Calculated properties

- diamond(111), with one H on each top C atom, after adsorbing 18.3 O per nm², lateral cell area of 0.88 nm²: r²SCAN+rVV10 mean Bader charge before modification of surface C bonded to 1 O of the added atoms 0.02 e, ⟨q_Bader⟩ after modification, surface C coordinated by 1 added O 0.52 e, initial mean bond distance to back-bonded C neighbours, intact bonds, for surface C that takes up 1 added O 1.532 angstrom, mean bond distance from surface C carrying 1 added O to its back-bonded C neighbors, intact bonds, after modification 1.540 angstrom
- reconstructed C54 TiSi₂(001) slab with 23.0 O per nm² adsorbed, lateral cell area of 1.57 nm²: r²SCAN+rVV10 (remark: a rebuilt layer, which a real surface needn't reach) mean Bader charge before modification of surface Si bonded to 4 O of the added atoms -0.52 e, ⟨q_Bader⟩ after modification, surface Si coordinated by 4 added O 3.35 e
- 4H-SiC(0001) with one H on each top Si atom, after adsorbing 12.2 H per nm², lateral cell area of 0.98 nm²: r²SCAN+rVV10 (remark: a rebuilt layer, which a real surface needn't reach; on the hexagonally stacked one of this polytype's two terraces) pre-modification mean Bader charge, lifted surface Si bonded to 2 added H 2.87 e
- fluorinated anatase TiO2(101), with 5.2 terminal F and 5.2 bridging F per nm², after adsorbing 5.2 HF per nm², lateral cell area of 1.16 nm²: r²SCAN+rVV10 (remark: a rebuilt layer, which a real surface needn't reach) mean Bader charge before modification of surface O bonded to 1 H of the added atoms -1.18 e, ⟨q_Bader⟩ after modification, surface O coordinated by 1 added H -1.24 e, pre-modification average O–Ti back-bond distance (bonds that remain unbroken) at surface O sites that bind 1 added H 1.987 angstrom, average length of the unbroken O–Ti back bonds after surface modification, for surface O atoms with 1 added H attached 1.992 angstrom